Computed values

| Crystal | System | Functional | Remark | Work function shift ΔΦ on coating [eV] |
|---|---|---|---|---|
| adsorbate-free Cu(111) surface | ordered monolayer of the thiol C7H8S (R-SH → RS* + ½ H2, R = benzyl), 1-molecule cell, 3.64 molecules/nm² | optB88-vdW on rev-vdW-DF2 geometries | this kind of calculation missed its lab check; without the metal adatoms that real thiolates bind; such changes were mostly too negative; noisy by about 0.05 eV | -1.08 |